Simulation summary

LiReO₄ (lithium rhenate(VII)) [No. 186] | DFT (PBE) | formation enthalpy: -1.93 eV atom⁻¹ [expt.: LiReO4 (phase not stated): formation enthalpy -1060.4 kJ/mol, or -1.8317 eV/atom (298.15 K)]
Hg2As2PI [C2/c] | hybrid DFT (HSE06) | computed E_gap: 1.47 eV
SrCaMn2O2S2 [P3m1] | DFT (r2SCAN) | formation enthalpy: -2.17 eV atom⁻¹
Mn₃RuH [No. 63] | DFT (r2SCAN) | volume per atom: 11.4 Å³ per atom
antiperovskite Ho₃InN | DFT (r2SCAN) | formation enthalpy: -1.20 eV atom⁻¹
ScNbF₆ [No. 225] | DFT (r2SCAN) | largest atomic magnetic moment: 0.99 μB | saturation magnetization: 0.00 T
TiCoH₆ [No. 216] | DFT (PBE) | formation enthalpy: -0.10 eV atom⁻¹
ScFe2B2 [I4/mmm], no spin | DFT (r2SCAN) | modulus of rigidity (G): 95.1 GPa | elastic modulus (E): 245 GPa
TaNi₅IrSi [No. 123] | DFT (r2SCAN) | formation enthalpy: -0.42 eV atom⁻¹
BiAu₃S₃ [No. 161] | hybrid DFT (HSE06) | computed smallest direct band-gap energy Eg,dir: 1.96 eV
LiScSe₂ [No. 166] | DFT (r2SCAN) | crystallographic density Dx: 4.22 g/cc | energy relative to competing phases: -63 meV/atom | cohesive energy (E_coh): 4.50 eV atom⁻¹
MgSnN₂ (magnesium tin nitride) [No. 166] | DFT (r2SCAN) | crystallographic density Dx: 6.34 g/cc | energy relative to competing phases: 65 meV/atom | cohesive energy (E_coh): 4.07 eV atom⁻¹